amorphous SiOₓ with x = 1.75 (modelled as Si40O70), reaction Si-O + HCl → Si-Cl + H-O of one molecule with one Si-O bond, at one 1.62 Å bond picked as typical, with the attacked Si bonded to 3 O and 1 Si, and the leaving O to 2 Si at an angle of 156° to the bond, with the molecule beside it, before it reacts | r²SCAN+rVV10 (remark: the glass is a bond-switching model) | internuclear distance r between the attacked silicon and the leaving oxygen: 1.62 Å | Si–Cl distance (attacked atom to the molecule's Cl): 3.53 Å | distance of the transferred hydrogen atom from the molecule's chlorine atom: 1.28 Å | separation between the departing oxygen and the hydrogen being transferred: 2.52 Å